First-principles data

crystal & space group & case & method & remark & result & experiment \\
\hline
LuIrAl & P-62m, no. 189 & - & HISS & - & electronic DOS in a window of about ±0.4 eV centered on the Fermi energy 0.445 states/eV per atom & - \\
Sc2S3 & Fddd & Ta substituting for Sc (site 2 of 2), 12.5% Ta & HSE & - & calculated max. energy gap near E_F 1.121 eV; calculated energy separation between the highest filled and lowest empty states 0.000 eV & undoped Sc2S3 (Fddd): band gap 2.8 eV \\
La4Ti3O12 & R-3, no. 148 & hafnium substituting for titanium (Hf_{Ti}) (site 2 of 2), substituted fraction x = 1/6 & PET-OMat-S (machine-learned potential) & - & substitution energy -0.96 eV & - \\
K2AuCoO4(010) surface & Amm2, no. 38 & 8.8-Å-thick slab & r2SCAN+rVV10 & - & magnetization M 0.25 μB per atom & - \\
V2MnBr6 & C2/m, no. 12 & neutral bromine vacancy (Vac_{Br}) (next to 1 Mn and 2 V), supercell size: 27 atoms, reference: pure elements & SevenNet-0 (machine-learned potential) & not the ground state; doubtful: it includes the strain energy of another functional's geometry & defect formation energy 2.61 eV & - \\
Fr2PdH6(110) surface & Fm-3m, no. 225 & 9.6-Å-thick slab & GGA-PBEsol & - & valence band maximum below the vacuum level 4.95 eV & - \\
MgSbSe2I(100) surface & C2/m, no. 12 & 19.8-Å-thick slab & HSEsol & - & EA 4.43 eV & - \\
Rh5Pt4 & I4/mmm, no. 139 & - & MS1 & doubtful: it includes the strain energy of another functional's geometry & ΔE_f -0.03 eV per atom & - \\
B-Ta2O5(001) surface & - & 10.7-Å-thick slab & HSEsol & - & calculated bandgap energy 4.33 eV & bulk Ta2O5 (phase not stated): band gap 3.85 eV (crystalline) \\
layered antiperovskite Li7O2Br3 & I4/mmm, no. 139 & neutral bromine vacancy (V_{Br}) (12-fold site), supercell size: 24 atoms, reference: pure elements & DFT-LDA & doubtful: it includes the strain energy of another functional's geometry & defect formation energy 4.51 eV & - \\
YInSe3 & P3m1 & sheet, 2 layers & mTASK & doubtful & workfunction 7.38 eV & - \\
Hf2ZrC2N(11-20) surface & P3m1, no. 156 & 9.8-Å-thick slab & GGA-PBEsol & - & surface energy σ 3.60 J/m2 & - \\
Pt4AuSn & P21/m, no. 11 & silver substituting for platinum (Ag_{Pt}) (next to 1 Au, 10 Pt and 1 Sn), substituted fraction x = 1/16 & PET-MAD-S 1.6 (machine-learned potential) & - & substitution energy 0.04 eV & - \\
In6Al7 & R-3m, no. 166 & - & PET-MAD-S 1.6 (machine-learned potential) & - & lowest zone-center optical phonon frequency (negative if imaginary) 24.55 cm⁻¹ & - \\
Hg2Zn2Se3Te & P-4m2 & Fe substituting for Zn, 1 in 8 & GGA-PBEsol & - & net spin magnetisation per cell 4.074 μ_B; maximum spin magnetic moment on a single atom 3.224 μ_B & - \\
MoSi2-type Ti2Pd & - & bismuth substituting for palladium (Bi_{Pd}), substituted fraction x = 1/9 & r²SCAN & - & electronic DOS in a window of about ±0.4 eV centered on the Fermi energy 0.780 states/eV per atom & - \\
Mg6SeS5 & Pm, no. 6 & - & MS1 & - & hole effective mass (harmonic mean over directions) 0.905 m₀; formation energy referenced to the R3m phases of MgSe and MgS 5.217 meV per atom & - \\
Nb2O5 & C2/m, no. 12 & cobalt substituting for niobium (Co_{Nb}), dopant: Co, 12.5% & r²SCAN & doubtful & calculated max. energy gap near E_F 0.961 eV & undoped Nb2O5 (amorphous): band gap 3.4 eV \\
Li2MgTiO4(100) surface & I-4m2, no. 119 & 8.1-Å-thick slab & HSEsol & - & EA 2.04 eV & - \\
ScCuSSe(100) surface & C2/m, no. 12 & 12.4-Å-thick slab & GGA-PBEsol & - & surface energy σ 0.40 J/m2 & - \\
TaSn2 & I4/mcm, no. 140 & gallium substituting for tin (Ga_{Sn}), substituted fraction x = 1/16 & r²SCAN & - & a 6.946 Å; c 5.566 Å; average distance from the dopant site to its 15 nearest neighbors 3.366 Å; volumetric strain based on volume per atom 0.425 % & - \\
CsInBiH(11-20) surface & P3m1, no. 156 & 7.1-Å-thick slab & r²SCAN & - & EA 2.49 eV & - \\
YAgAl4Ge2 & R-3m, no. 166 & - & GGA-PBEsol & - & average volume per atom 19.5 Å3/atom & - \\
Nb2Ti3C5 & C2/m & - & v2-sregTM & - & electronic DOS in a window of about ±0.2 eV centered on the Fermi energy 0.283 states/eV per atom & - \\